Q: What does r²SCAN+SOC give for Y<sub>12</sub>Pb<sub>2</sub>As<sub>7</sub>Sb<sub>7</sub> (R-3, No. 148) (well-separated dopants) (remark: doubtful: it includes the strain energy of another functional's geometry)?
A: The E(pair) − E(isolated defects) is 0.040 eV.

Task: estimate the SG4 result for Ag<sub>9</sub>PdCu<sub>6</sub> (C2/m, No. 12) (well-separated dopants) (remark: doubtful: it includes the strain energy of another functional's geometry).
Answer: E(pair) − E(isolated defects) 0.011 eV

Q: What does PET-OMat-S (machine-learned potential) give for Ti<sub>11</sub>PbAu<sub>4</sub> (Immm, No. 71) (near configuration)?
A: The E(pair) − E(isolated defects) is 0.453 eV.

Q: What does PET-OMat-S (machine-learned potential) give for Ba5CaSi12 (R3m) (middle pair) (remark: doubtful: the result may have an error that comes from the set-up or the analysis)?
A: The E(pair) − E(isolated defects) is -0.008 eV.

Task: estimate the HISS result for Sr5LuO12 (P1) (middle pair) (remark: doubtful: it includes the strain energy of another functional's geometry).
Answer: E(pair) − E(isolated defects) -1.265 eV

Q: What does PET-OMAD-S (machine-learned potential) give for Ti<sub>8</sub>MoSi<sub>3</sub>C<sub>3</sub> (P1, No. 1) (near configuration)?
A: The E(pair) − E(isolated defects) is 0.067 eV.

Q: What does hybrid DFT (HSE06) give for Ba<sub>6</sub>Cu<sub>3</sub>Al<sub>2</sub>Ga<sub>19</sub> (C2, No. 5) (dopant pair: middle) (remark: doubtful: it includes the strain energy of another functional's geometry)?
A: The E(pair) − E(isolated defects) is 0.005 eV.

Q: What does HSE03 give for Ta<sub>3</sub>Co<sub>6</sub>AsP<sub>5</sub> (P31c, No. 159) (well-separated dopants) (remark: doubtful: it includes the strain energy of another functional's geometry)?
A: The E(pair) − E(isolated defects) is -0.038 eV.

Q: What does GFN1-xTB (tight binding) give for CaPb<sub>7</sub>Se<sub>8</sub> (Fmm2, No. 42) (near configuration) (remark: doubtful: the cells may differ in a second way, such as a distortion that only some of them made, so their differences needn't come from the stated change)?
A: The E(pair) − E(isolated defects) is -0.082 eV.

Q: What does DFT-PBEsol give for Al<sub>11</sub>RhO<sub>18</sub> (P1, No. 1) (dopant pair: middle) (remark: doubtful: the cells may differ in a second way, such as a distortion that only some of them made, so their differences needn't come from the stated change)?
A: The E(pair) − E(isolated defects) is 1.393 eV.

Task: estimate the PET-OMat-S (machine-learned potential) result for HfPb<sub>5</sub>O<sub>8</sub> (Cccm, No. 66) (near configuration).
Answer: E(pair) − E(isolated defects) -0.342 eV

Task: estimate the DFT (LDA) result for GaSn<sub>7</sub>Si<sub>6</sub>Ge<sub>10</sub> (P1, No. 1) (dopant pair: middle) (remark: doubtful: it includes the strain energy of another functional's geometry).
Answer: E(pair) − E(isolated defects) 0.143 eV

Task: estimate the TM result for Ru8PtRh3 (P1) (close pair) (remark: doubtful: it includes the strain energy of another functional's geometry).
Answer: E(pair) − E(isolated defects) -0.024 eV

Q: What does hybrid DFT (HSE06) give for In8MgSe7 (Cm) (middle pair) (remark: doubtful: it includes the strain energy of another functional's geometry)?
A: The E(pair) − E(isolated defects) is -0.727 eV.

Q: What does DFT (LDA) give for Ta<sub>7</sub>Nb<sub>7</sub>V<sub>7</sub>C<sub>12</sub>P<sub>2</sub> (P1, No. 1) (near configuration) (remark: doubtful: it includes the strain energy of another functional's geometry)?
A: The E(pair) − E(isolated defects) is -1.194 eV.

Q: What does HSE06+D3(BJ) give for ZrMo<sub>3</sub>S<sub>7</sub>Cl (P1, No. 1) (dopant pair: middle) (remark: doubtful: it includes the strain energy of another functional's geometry)?
A: The E(pair) − E(isolated defects) is 0.448 eV.

Task: estimate the hybrid DFT (HSE06) result for Ti<sub>7</sub>FeIn<sub>4</sub>N<sub>4</sub> (P-6m2, No. 187) (well-separated dopants) (remark: doubtful: it includes the strain energy of another functional's geometry).
Answer: E(pair) − E(isolated defects) 0.087 eV

Q: What does HSEsol give for Mg<sub>8</sub>O<sub>2</sub>AsS<sub>5</sub> (P1, No. 1) (near configuration) (remark: doubtful: it includes the strain energy of another functional's geometry)?
A: The E(pair) − E(isolated defects) is -1.448 eV.

Q: What does r²SCAN+rVV10 give for MoW5S3Te9 (P3) (close pair)?
A: The E(pair) − E(isolated defects) is 0.008 eV.

Q: What does hybrid DFT (HSE06) give for Mo<sub>2</sub>Al<sub>2</sub>B<sub>7</sub>C (P1, No. 1) (dopant pair: middle) (remark: doubtful: it includes the strain energy of another functional's geometry)?
A: The E(pair) − E(isolated defects) is -0.056 eV.

Q: What does r²SCAN+rVV10 give for Co<sub>13</sub>Au<sub>2</sub>Ni<sub>12</sub> (I4/mmm, No. 139) (well-separated dopants) (remark: doubtful: it includes the strain energy of another functional's geometry)?
A: The E(pair) − E(isolated defects) is -0.260 eV.

Task: estimate the r²SCAN+rVV10 result for Sc13Cu11B2O26 (P1) (far pair) (remark: doubtful: the cells may differ in a second way, such as a distortion that only some of them made, so their differences needn't come from the stated change).
Answer: E(pair) − E(isolated defects) -3.758 eV

Q: What does GFN1-xTB (tight binding) give for LiW<sub>15</sub> (Cmmm, No. 65) (dopant pair: middle) (remark: doubtful: it includes the strain energy of another functional's geometry)?
A: The E(pair) − E(isolated defects) is 0.622 eV.

Task: estimate the r²SCAN+SOC result for Ag<sub>13</sub>Al<sub>2</sub>Ga<sub>11</sub>O<sub>26</sub> (P-1, No. 2) (near configuration) (remark: doubtful: it includes the strain energy of another functional's geometry).
Answer: E(pair) − E(isolated defects) -0.014 eV

Q: What does r²SCAN+SOC give for Mo<sub>15</sub>Si<sub>2</sub>Sb<sub>10</sub> (C2/m, No. 12) (well-separated dopants) (remark: doubtful: it includes the strain energy of another functional's geometry)?
A: The E(pair) − E(isolated defects) is -0.116 eV.

Q: What does DFT (r2SCAN) give for LiHg<sub>11</sub>Se<sub>6</sub>Te<sub>6</sub> (P1, No. 1) (well-separated dopants) (remark: doubtful: the reference from which the result counts may be unsound)?
A: The E(pair) − E(isolated defects) is 0.427 eV.

Task: estimate the PET-OMat-S (machine-learned potential) result for Cd<sub>25</sub>Fe<sub>2</sub>S<sub>27</sub> (I4mm, No. 107) (dopant pair: middle).
Answer: E(pair) − E(isolated defects) -0.130 eV

Q: What does r²SCAN+rVV10 give for Sc<sub>4</sub>InGaON<sub>5</sub> (Cm, No. 8) (well-separated dopants)?
A: The E(pair) − E(isolated defects) is 0.196 eV.

Q: What does DFT (r2SCAN) give for Rh<sub>6</sub>Bi<sub>3</sub>Te<sub>8</sub>Se (P1, No. 1) (well-separated dopants)?
A: The E(pair) − E(isolated defects) is -0.015 eV.

Q: What does DFT (r2SCAN) give for Mg<sub>3</sub>Cd<sub>3</sub>Hg<sub>9</sub>P<sub>2</sub>Te<sub>13</sub> (P1, No. 1) (well-separated dopants) (remark: doubtful)?
A: The E(pair) − E(isolated defects) is -0.327 eV.

Task: estimate the DFT-PBEsol result for Ir<sub>7</sub>SbSi<sub>10</sub> (Pm, No. 6) (dopant pair: middle) (remark: doubtful).
Answer: E(pair) − E(isolated defects) -0.732 eV

Task: estimate the DFT-PBEsol result for Mo<sub>4</sub>MgAl<sub>19</sub> (P1, No. 1) (near configuration) (remark: doubtful: the reference from which the result counts may be unsound).
Answer: E(pair) − E(isolated defects) 0.190 eV